We ran a mean-field microkinetic model on r²SCAN+rVV10//rev-vdW-DF2 (worse than guessing on published processes) on thermal ALD of Ni2Si on Ni-terminated δ-Ni2Si(100) (axes b < a < c) from Ni(PF3)4, then SiCl4, then H2 (doses: 10 Pa for 2 s then 100 Pa for 10 s then 100 Pa for 10 s, with 5 s purges) (remark: this model missed its lab check; growth from the precursor alone may be false; unlimited, CVD-like growth from an endless supply of gas, off the film's composition, with solid Ni12P5 favoured) and found that its net Ni growth per cycle (100 °C) is 1.1 atoms/nm².
When an O vacancy near the interface of HfSiO4 on Si(001) (4.0 Å into the amorphous HfSiO4 from interface 1, the upper (001) face of Si against HfSiO4, at a site bonded to 2 Hf + 1 Si) is calculated with TASK (remark: one site in one model; one charge is only metastable; includes a wider rearrangement of the stack; a nearby site is lower; a lower state of another sort isn't counted; the defect moves or rebonds away from this site; not converged with the cell's size; a lower structure may be missing; the same calculation in HSE06 missed its lab check), the transition level above valence band of Si (+2/+1) is -0.07 eV.